DFT results

* free-standing (0001) film of 4 cation layers cut from layered hexagonal (P63/mmc) ZnO, indexed with a = 3.4 Å, b = 3.4 Å, c = 4.4 Å, no adsorbates: r2SCAN+rVV10 (remark: not checked against measurements) mean bond length of O bound to 4 cations (at the surface) 2.04 Å, mean Bader charge of O bound to 4 cations (at the surface) -1.26 e
* a free-standing (010) film of 6 cation layers cut from polar orthorhombic (Pca21) HfO2, polar axis c, with 2 × (O added as a peroxide) on each face per 26 Å² cell: r2SCAN+rVV10 (remark: not checked against measurements) mean bond length of O bound to 4 cations (at the face with the higher vacuum level) 2.17 Å, mean Bader charge of O bound to 4 cations (at the face with the higher vacuum level) -1.33 e, mean bond length of peroxide O bound to 1 cation (at the face with the higher vacuum level) 1.96 Å, mean Bader charge of peroxide O bound to 1 cation (at the face with the higher vacuum level) -0.59 e, mean bond length of peroxide O bound to 2 cations (at the face with the higher vacuum level) 2.13 Å, mean Bader charge of peroxide O bound to 2 cations (at the face with the higher vacuum level) -0.65 e
* a free-standing (111) film of 5 cation layers cut from polar orthorhombic (Pca21) Hf0.5Zr0.5O2, polar axis c, Hf and Zr in alternate planes, with 2 × (O replaced by 2 F) on each face per 45 Å² cell: r2SCAN+rVV10 (remark: not checked against measurements) mean bond length of O bound to 4 cations (at the polarization's negative face) 2.19 Å, mean Bader charge of O bound to 4 cations (at the polarization's negative face) -1.35 e
* a free-standing (001) film of 12 cation layers cut from polar orthorhombic (Pca21) ZrO2, polar axis c, with 1 × (F⁻ added on the positive face and O replaced by F on the negative face) per 27 Å² cell: r2SCAN+rVV10 (remark: not checked against measurements) mean bond length of O bound to 4 cations (at the polarization's positive face) 2.20 Å, mean Bader charge of O bound to 4 cations (at the polarization's positive face) -1.36 e
* unsupported MgO(110) film (NaCl structure, Fm-3m, 10 cation layers), 2 by 2 cell, each surface having taken up 3 H$_2$O for every 50 Å²: r2SCAN+rVV10 (remark: not checked against measurements; sensitive to the arrangement of H) mean bond length of O bound to 4 cations (at the face with the higher vacuum level) 1.95 Å, mean Bader charge of O bound to 4 cations (at the face with the higher vacuum level) -1.62 e, mean bond length of OH bound to 2 cations (at the face with the higher vacuum level) 1.99 Å, mean Bader charge of OH bound to 2 cations (at the face with the higher vacuum level) -0.83 e, mean bond length of OH bound to 3 cations (at the face with the higher vacuum level) 2.04 Å, mean Bader charge of OH bound to 3 cations (at the face with the higher vacuum level) -0.86 e